Simulation summary

When a hydrogen interstitial defect ($\mathrm{H_{i}}$) in beta-Si$_3$N$_4$ (charge 0, spin 1/2, about C3h symmetry, nucleus: Si with 4 N at 1.73 to 1.74 Å, 3.96 Å from the atom with the most spin, mean of 6 alike) is calculated with DD-PBE0 on HSE06 geometries (remark: this charge is never the stable one), the atomic spin population (Voronoi partitioning) is 0.000 electrons.

When a single O adatom on unpassivated Ti-terminated TiN(111) is calculated with transition-state theory on RPBE with rev-vdW-DF2's prefactor (remark: the same calculation in r2SCAN+rVV10 missed its lab check on barriers; the program warned about an electronic state; the slab's magnetism may be an artefact), the rate constant k$_{hop}$(25 °C) per path, easiest direction is 340000 s⁻¹, the rate constant k$_{hop}$(100 °C) per path, easiest direction is 9.9e+06 s⁻¹, the rate constant k$_{hop}$(250 °C) per path, easiest direction is 4.6e+08 s⁻¹ and the rate constant k$_{hop}$(400 °C) per path, easiest direction is 3.8e+09 s⁻¹.

When Fd-3m Ge_(1−x)Al_x with x = 1.56% (6.8×10²⁰ substitutional Al atoms per cm³) (periodic neutral impurities, r2SCAN lattice of the undoped host, spin-orbit coupling neglected, conduction band minimum taken at the L point) is calculated with LAK on r²SCAN geometries (remark: the same calculation in HSE06 missed its lab check), the calculated shift in band-gap energy when the undoped host is given as many holes, balanced by a uniform negative background charge is 0.003 eV, the increase in the optical gap ΔE$_g$,opt (undoped host, equal hole density in jellium) is 0.592 eV, the m*$_{opt}$ (undoped host + jellium, same hole concentration) is 0.297 m₀ and the unscreened plasmon energy of the undoped host at matched hole density in a homogeneous neutralizing background is 1.78 eV.

We ran r²SCAN+rVV10 on rescaled rev-vdW-DF2 geometries on the Rh(111) slab with a single Ti-for-Rh substitution at 4.3 Å depth (remark: the same calculation in rev-vdW-DF2 missed its lab check on pure metals; the slab may have a lower magnetic state) and found that its E$_{sub}$ (Ti replacing Rh, solid Ti and Rh as references) is -2.54 eV.

When Si–O scission by HF(aq) + H$_3$O⁺(aq) in borosilicate glass modeled as the Si(OH)$_3$–OB(OH)$_2$ cluster (with 3 extra waters treated explicitly, 1 mol L⁻¹ preassembled etchant, via an associative path other than the lowest path identified) is calculated with ωB97M-V/C-PCM//B3LYP-D4 (remark: this method missed its lab check), the Gibbs free energy barrier at 25 °C (largest rise from the reactants or any preceding minimum) is 65.3 kJ/mol.

We ran B2GP-PLYP-D3(BJ)//ωB97X-D3(BJ) on the gas-phase ion-pair formation e⁻ + SiCpF → SiCp⁺ + F⁻ + e⁻ (remark: not checked against measurements) and found that its 0 K thermochemical limit for the reaction is 7.87 eV.

We ran ωB97M(2)//PBE0-D3(BJ) on the gas-phase reaction LaCp3(NMe3) → LaCp3 + NMe3 (remark: not checked against measurements) and found that its bond dissociation energy at 298 K (as an enthalpy) is 80.6 kJ/mol.

We ran PBE0-D3(BJ)//ωB97X-D3(BJ) on dissociative electron ionisation of an isolated SbF$_2$ molecule giving neutral SbF, F⁺ and 2 outgoing electrons (remark: not checked against measurements) and found that its 0 K thermochemical limit for the reaction is 21.83 eV.

When the bcc W(110) / one sheet of h-BN / bcc W(110) junction (layers listed bottom up, coincidence at 7:9:7 surface cells, strain ≤ 1.6%, successive twists 6° then 6° between close-packed directions, zigzag direction for the 2D sheet) is calculated with PBEsol + Landauer transport (remark: the same calculation in r2SCAN missed its lab check on sharp joins of pure metals; an idealized interface; a layer is distorted or partly rebuilt), the area-normalized resistance is 5.88 fΩ m², the ⟨R⟩, average electron reflection probability is 84.3 % and the areal Landauer conductance is 0.1434 ×10¹⁵ S/m².

When the ligand transfer O* + CCl4 → O-CCl3* + Cl*, which hands Cl to a top Mg atom (originally bonded to 5 O) on adsorbate-free MgO(100) (1.41 nm² surface cell) is calculated with rev-vdW-DF2//r²SCAN+rVV10 (remark: not checked against measurements; a lower path may exist; a structure isn't fully relaxed; its electronic state is in doubt; the ligand ends on another atom; the saddle may be that of another motion), the E(TS) − E(adsorbed state) is 1.55 eV, the E$_{TS}$ relative to the separated reactants is 1.15 eV, the energy barrier for the back reaction is 2.36 eV and the overall barrier height, max(E$_j$ − E$_i$) for state j after state i is 1.55 eV.

When the arsenic-hydrogen pair ($\mathrm{As_{C}}$–$\mathrm{H_{i}}$) in C in Fd$\bar{3}$m, cubic (in the q = 0 charge state) is calculated with r²SCAN (remark: such values missed their lab check), the C 1s core-electron binding energy shift ΔCEBE referenced to defect-free bulk (initial-state model, mean of 3 atoms at a distance of 3.4 Å from the defect centre) is -0.28 eV.

When an extra Tl atom in hydrogenated amorphous silicon carbonitride (SiCN:H) with 39% H (Fermi level at mid-gap) is calculated with HSE06 on r²SCAN geometries (remark: not checked against measurements; the glass is a bond-switching model), the minimum-energy charge state q is 1 e.